Simulation summary

Calculations on CHfNW in R3m with SCAN yield a density of states within about 0.2 eV of the Fermi level of 0.299 states/eV per atom and a mean Fermi velocity of 6.610 10⁵ m/s.

With DFT (PBE), we obtain for Pt2Ni3Cu5 in C2/m (+3% uniaxial strain along [100]) (remark: doubtful) a density of states within about 0.2 eV of the Fermi level of 0.673 states/eV per atom.

With r²SCAN+rVV10, we obtain for SiSnTe in P4/nmm (ε_biax = +1.6% in the (001) plane) a density of states within about 0.2 eV of the Fermi level of 0.379 states/eV per atom and a mean in-plane stress, positive in tension of 2.020 GPa.

With LAK, we obtain for C4NbZr3 in Pm-3m a density of states within about 0.2 eV of the Fermi level of 0.186 states/eV per atom.

With DFT (PBEsol), we obtain for Al2CNZr4 in P-3m1 (-3% axial strain in the [11-20] direction) a density of states within about 0.2 eV of the Fermi level of 0.370 states/eV per atom, an energy relative to the unstrained cell of 11.72 meV/atom and a uniaxial stress, positive in tension of -7.459 GPa.

With DFT-LDA, we obtain for CN4Nb4Ti in C2/m (+3% strain along [100], no Poisson relaxation) a density of states within about 0.2 eV of the Fermi level of 0.430 states/eV per atom, an energy relative to the unstrained cell of 14.13 meV/atom and a uniaxial stress, positive in tension of 14.09 GPa.

With DFT (PBE), we obtain for C2SiTa in P63mc a density of states within about 0.2 eV of the Fermi level of 0.359 states/eV per atom.

Calculations on L12 MnPd3 with DFT-LDA yield a density of states within about 0.2 eV of the Fermi level of 1.123 states/eV per atom, a mean Fermi velocity of 2.829 10⁵ m/s, a spin polarisation near the Fermi level of 13.62 % and a largest spin moment on one atom of 3.608 μB. Experiment gives MnPd3 (long-period Cu3Au-type superlattice, I4/mmm) an ordered moment of 4.1 μB (powder, for Mn, neutron diffraction).

With DFT-LDA, we obtain for MoN4Ti2Zr in R3m a density of states within about 0.2 eV of the Fermi level of 0.465 states/eV per atom.

With DFT (PBEsol), we obtain for AgCu4Pt in Pm (ε_biax = +0.5% in the (001) plane) a density of states within about 0.2 eV of the Fermi level of 0.290 states/eV per atom, an energy relative to the unstrained cell of 0.494 meV/atom and a mean in-plane stress, positive in tension of 1.523 GPa.

Calculations on ordered Ta0.5Nb0.5Co2 in F-43m (spin-unpolarized) with DFT (PBEsol) yield a density of states within about 0.2 eV of the Fermi level of 1.539 states/eV per atom and an energy relative to the ferromagnetic start of 0.00 meV per Co atom.

With DFT (PBE), we obtain for Cu3Au-type InPt3 a density of states within about 0.2 eV of the Fermi level of 0.794 states/eV per atom and a mean Fermi velocity of 3.772 10⁵ m/s.